Simulation summary

GGA-PBEsol run on orthorhombic SrGd₂NiO₅ [Immm, orthorhombic] finished: cell volume per atom = 13.2 Å3/atom
LDA run on cubic CaCd [Fd-3m, cubic] finished: cell volume per atom = 22.7 Å3/atom
SOGGA run on rhombohedral K₃AlF₆ (tripotassium hexafluoroaluminate) [R-3, rhombohedral] finished: cell volume per atom = 15.5 Å3/atom
WC run on tetragonal PbLiSeF [P4/nmm, tetragonal] finished: cell volume per atom = 18.7 Å3/atom